DFT results

Compound & Symmetry & System & Method & Remark & Result \\
\hline
amorphous indium gallium zinc oxide with an atomic ratio of In:Ga:Zn = 1:4:1 & - & O atom (bonded to 3 Ga; 3.35 Å from the defect) at interstitial H (charge -1; as H on metal; nearest metals Ga at 1.6 Å, Ga at 1.8 Å, Zn at 2.8 Å, Ga at 3.1 Å and In at 3.2 Å) & r2SCAN & such values missed their lab check; a learned potential made the glass; usually not the lowest form at this charge & ¹⁷O C_Q 4.65 MHz; asymmetry ηQ of the quadrupole coupling tensor 0.30 \\
Ni2Al3 & P-3m1 & Ir_{Al} defect, lowest-energy inequivalent site & r2SCAN & not checked against measurements & Ir impurity formation energy, referenced to bulk Ir and bulk Al 1.33 eV \\
OH-terminated α-cristobalite SiO2(101) with 4.9 OH nm⁻² as single silanols & - & reaction Sn-O-H* + InMe3 → Sn-O-InMe2* + CH4 (next cycle's ligand exchange; following O-H* + SnCl4 → O-SnCl3* + HCl and then O-SnCl3* + H2O → O-SnCl2(OH)* + HCl and then O-SnCl2(OH)* + H2O → O-SnCl(OH)2* + HCl and then O-SnCl(OH)2* + H2O → O-Sn(OH)3* + HCl; the grafted Sn is bonded to one O and one OH of the surface), simulation cell of area 1.63 nm² & r²SCAN+rVV10 & other bonds change too; the starting surface has a lower form & length of the newly formed In–O bond in the product 2.40 Å \\
elementary step HCOOH* → CHOH* + O* on N(CH3)2-covered Mo(321) with 3.6 preadsorbed N(CH3)2 per nm² & - & A = 1.11 nm² & r²SCAN+rVV10//rev-vdW-DF2 & the same calculation in rev-vdW-DF2 missed its lab check on clean surfaces' barriers & ETS − EIS, with the adsorbed reactant as initial state 0.52 eV; transition-state energy relative to that on the clean surface, both referenced to the gas phase 0.34 eV \\
reaction AlH(iPr-amd)* → AlH* + iPr-amd* on Al-terminated NiAl(100) & - & iPr-amd: N,N'-diisopropylacetamidinate & rev-vdW-DF2 & the barrier may be too low, as DFT didn't follow the whole path & r(Al···N) of the scissile bond in the transition structure 2.47 Å; transition-state imaginary-mode wavenumber with immobile slab atoms, sign dropped 46 cm-1; net atomic Bader charges summed over the adsorbate in the transition state -0.95 e; E_ZPE(TS) − E_ZPE(IS) 0.01 eV \\
bare silicon (001) surface with a 2×1 reconstruction & - & band of the antisymmetric deformation of GeH3 bonded to Ge (2 modes per cell) at the reacting site after the step GeH4(g) → GeH3* + H* (at neighbouring atoms of two dimers in one row (bare Si and bare Ge)), simulation cell of 2.4 nm² & rev-vdW-DF2 & not checked against measurements; the product may have lower forms & out-of-plane IR intensity per cell 0.8 km/mol \\
hydroxylated (-111) surface of monoclinic HfO2 with 2.3 terminal OH/nm² and 2.3 bridging OH/nm² & - & band of the Hf-O stretch of OH bonded to Hf (one mode per cell) at the reacting site after the step O-H* + O-Hf(OH)3* → (O)2Hf(OH)2* + H2O (earlier: HfCl4 binds at O-H and loses Cl as HCl, then H2O replaces the grafted group's Cl with OH, releasing HCl (three times)), simulation cell of 1.3 nm² & PBEsol & such values missed their lab check in r2SCAN+rVV10; the product may have lower forms & ω_harm 678 cm-1 \\
GaN (gallium mononitride) & - & Ca_{Ga}-S_{N} pair, spin-polarized, total moment 1 μB at charge state +1 and 0 μB at charge state 0 & HISS & such values missed their lab check & Eem^vert (e⁻ capture, initial q = +1) 2.67 eV; vertical optical transition energy for hole ionization at q = +1 1.39 eV \\
CF4 on the clean Ti-terminated TiN(111) surface & - & molecular adsorption, coverage 1.08 nm⁻² & rev-vdW-DF2 & the same calculation in r2SCAN+rVV10 missed its lab check & binding energy to the surface (negative if bound) -0.12 eV \\
a Si dangling bond (backed by one Ge, one O and one Si) near the interface of HfO2/SiO2 on Si0.5Ge0.5(001) strained to Si & - & 0.7 Å into the Si0.5Ge0.5 from interface 1, the upper (001) face of Si0.5Ge0.5 against SiO2, total charge 0, reaction: Si• + NH3 → Si-NH2 + H & HISS & one path at one site in one model; the molecule starts bonded to another atom; the released atom ends up bonded, not free; more than one step, with one saddle converged; not checked against measurements & ΔE‡ (forward) 3.07 eV \\
gas-phase dissociative electron attachment e⁻ + CrO2H(NMe2) → CrO2(NMe2)⁻ + H & - & - & PBE0-D3(BJ)//ωB97X-D3(BJ) & not checked against measurements; the double hybrid and the other functionals disagree & 0 K thermochemical limit for the reaction 0.15 eV \\
hydroxylated wurtzite ZnO(0001) surface with 5.6 OH per nm² in bridge sites & - & C atom (in C2H3O2; bonded to 3 H and C) of the adsorbed product of the step OH* + AcOH → OAc* + H2O, surface coverage 0.92 nm⁻² & PBEsol ΔSCF on r²SCAN+rVV10 geometries & not checked against measurements; the slab has an unscreened polarization field; the product may have lower forms & C 1s core-level shift with respect to C bound to 3 H and another C in gaseous AcOH -2.80 eV \\